{"formula": "ZrS2", "sg": "R-3m, No. 166", "case": "(0001) in-plane biaxial strain of -3%", "xc": "MACE-MPA-0+D3(BJ) (machine-learned potential)", "atomic volume [Å^3/atom]": 22}
{"formula": "LaTiNi2Zn", "sg": "I-4m2, No. 119", "xc": "r2SCAN+rVV10", "atomic volume [Å^3/atom]": 17}
{"formula": "In3AlSb4", "sg": "Pm, No. 6", "xc": "r2SCAN", "atomic volume [Å^3/atom]": 34}
{"formula": "SbAl3P4", "sg": "P3m1, No. 156", "xc": "GFN1-xTB (tight binding)", "atomic volume [Å^3/atom]": 22}
{"formula": "La4Sc2O9", "sg": "P3m1, No. 156", "xc": "PET-OMAD-S (machine-learned potential)", "remark": "doubtful: it relaxed to a cell whose proportions differ from the given one's by over 8%", "atomic volume [Å^3/atom]": 15}
{"formula": "SnSi4Ge", "sg": "Cm, No. 8", "xc": "HSE06", "atomic volume [Å^3/atom]": 23}
{"formula": "TiSnO4", "sg": "I-4m2", "xc": "r2SCAN+D3(BJ)-ATM", "atomic volume [Å^3/atom]": 13}
{"formula": "FrRhF6", "sg": "R-3, No. 148", "xc": "PBEsol", "remark": "doubtful: two programs disagree under PBEsol", "atomic volume [Å^3/atom]": 19}